Simulation summary

Compound, Symmetry, System, Method, Total energy per atom referenced to zero strain [meV per atom], Mean in-plane normal stress in the tension-positive convention [GPa]
silver thiophosphate (Ag3PS4), I-42m, -3% biaxial strain in the (001) plane, r2SCAN meta-GGA, 6.342, -1.568
Cs3AuGe4, Pmmn, +2.4% biaxial strain in the (001) plane, DFT (PBEsol), 3.586, 0.731